[r²SCAN+D3(BJ)] Sc2Ta2GaAs (F222), (110) surface, 9.1 Å film: work function = 3.7 eV
[optB86b-vdW] MoGe2 (Pnma), (001) surface, 8.5 Å film: work function = 4.2 eV
[PBE+D3(BJ)] HfTe2 (hafnium ditelluride) (No. 164), 2D sheet, 4L: work function = 4.8 eV
[WC] Mn-Ni compound MnNi3, (111) slab, with a thickness of about 8 Å: work function = 4.8 eV
[DFT-PBE] KYAl8 (C2/m), (010) surface, 8.6 Å film: work function = 3.8 eV
[DFT-PBEsol] PtPd3Ni2Si3 (Amm2), (010) surface, 15.9 Å film: work function = 4.8 eV
[DFT-PBE] RuRhCoAl3 (Amm2), (010) surface, 4.1 Å film: work function = 4.6 eV
[DFT-PBEsol] MoSi2-type Hf2Cu(001) surface, 11.2-Å-thick slab: work function = 4.1 eV